Within r2SCAN meta-GGA, Sn₃SiGe (Pm) is found to have an energy relative to the composition-weighted average of Sn₃Ge₂ and Sn₃Si₂ in their Cm forms of 2.303 meV atom⁻¹.

Within optB88-vdW, Sn₁₂Si₇Ge (Pm) (remark: doubtful: it includes the strain energy of another functional's geometry) is found to have an energy relative to the composition-weighted average of Sn₃Ge₂ and Sn₃Si₂ in their Cm forms of 3.776 meV atom⁻¹.